compound, system, theory, remark, result
SiO₂ on (001)-oriented Si, model's 32 Si atoms bonded to four O in the amorphous SiO2 in a stack, PBEsol on HSE06 geometries, atoms' shifts narrowly missed their lab check; one small model of the interface; the frozen core made Si's shifts 12% too large in test molecules; includes this model's interface dipole, "mean initial-state Si 2p BE shift vs. the mean line inside the Si 1.45 eV; minimum initial-state Si 2p core-level shift relative to the mean line inside the Si 1.01 eV; initial-state Si 2p binding energy shift (maximum value, zero at the mean line inside the Si) 1.91 eV"
SiO2 on relaxed Si0.25Ge0.75(001), model's 2 Si atoms bonded to two Ge and two Si in the Si0.25Ge0.75 in a stack, PBEsol on HSE06 geometries, atoms' shifts narrowly missed their lab check; one small model of the interface; the alloy is an ordered stand-in; the frozen core made Si's shifts 12% too large in test molecules, "mean initial-state ΔBE(Si 2p) relative to the Si₀.₂₅Ge₀.₇₅ interior average -0.22 eV; min. initial-state Si 2p CLS (vs. Si₀.₂₅Ge₀.₇₅ interior average) -0.29 eV; highest initial-state Si 2p binding-energy shift ΔEB, measured from the mean peak position inside the Si₀.₂₅Ge₀.₇₅ -0.14 eV"
SiO2 on Si3N4, model's 9 Si atoms bonded to three O and one N in the amorphous SiO2 in a stack, PBEsol on HSE06 geometries, atoms' shifts narrowly missed their lab check; one small model of the interface; the frozen core made Si's shifts 12% too large in test molecules; includes this model's interface dipole, "mean initial-state Si 2p core-level shift (CLS), referenced to the average BE inside the a-Si₃N₄ 0.41 eV; lowest initial-state contribution to the silicon 2p chemical shift from the mean peak position inside the amorphous Si₃N₄ -0.02 eV; max initial-state ΔEB(Si 2p) relative to the average EB inside the amorphous Si₃N₄ 0.93 eV"
nitrided SiO2 on Si0.75Ge0.25(110) strained to Si, model's 4 Si atoms bonded to two N and two O in the amorphous SiO2 in a stack, PBEsol on HSE06 geometries, atoms' shifts narrowly missed their lab check; one small model of the interface; the frozen core made Si's shifts 12% too large in test molecules; includes this model's interface dipole, "mean initial-state ΔBE(Si 2p) relative to the Si₀.₇₅Ge₀.₂₅ interior average 1.02 eV; min. initial-state Si 2p CLS (vs. Si₀.₇₅Ge₀.₂₅ interior average) 0.67 eV; highest initial-state Si 2p binding-energy shift ΔEB, measured from the mean peak position inside the Si₀.₇₅Ge₀.₂₅ 1.21 eV"
ZrO₂/SiO₂ bilayer on (001) silicon, "model's 2 Si atoms bonded to two Si, one H and one O in the Si in a stack", PBEsol on HSE06 geometries, atoms' shifts narrowly missed their lab check; one small model of the interface; the frozen core made Si's shifts 12% too large in test molecules, "mean initial-state Si 2p BE shift vs. the mean line inside the Si 0.28 eV; minimum initial-state Si 2p core-level shift relative to the mean line inside the Si 0.24 eV; initial-state Si 2p binding energy shift (maximum value, zero at the mean line inside the Si) 0.33 eV"
SiO2 on the polar faces of 4H-SiC, model's 11 Si atoms bonded to three C and one O in the 4H-SiC in a stack, PBEsol on HSE06 geometries, atoms' shifts narrowly missed their lab check; one small model of the interface; the frozen core made Si's shifts 12% too large in test molecules, mean initial-state Si 2p binding-energy shift (relative to the mean line inside the 4H-SiC) 0.24 eV; lowest initial-state Si 2p binding-energy shift (relative to the mean line inside the 4H-SiC) -0.08 eV; highest initial-state Si 2p binding-energy shift (relative to the mean line inside the 4H-SiC) 0.52 eV
HfSiO₄ on (001)-oriented Si, model's 18 Si atoms bonded to four O in the amorphous HfSiO4 in a stack, PBEsol on HSE06 geometries, atoms' shifts narrowly missed their lab check; one small model of the interface; the frozen core made Si's shifts 12% too large in test molecules; includes this model's interface dipole, "mean initial-state Si 2p BE shift vs. the mean line inside the Si 1.15 eV; minimum initial-state Si 2p core-level shift relative to the mean line inside the Si 0.81 eV; initial-state Si 2p binding energy shift (maximum value, zero at the mean line inside the Si) 1.92 eV"
Al₂O₃ on (001)-oriented Si, model's 2 Si atoms bonded to three Si and one H in the Si in a stack, PBEsol on HSE06 geometries, atoms' shifts narrowly missed their lab check; one small model of the interface; the frozen core made Si's shifts 12% too large in test molecules, "mean initial-state Si 2p BE shift vs. the mean line inside the Si -0.21 eV; minimum initial-state Si 2p core-level shift relative to the mean line inside the Si -0.25 eV; initial-state Si 2p binding energy shift (maximum value, zero at the mean line inside the Si) -0.16 eV"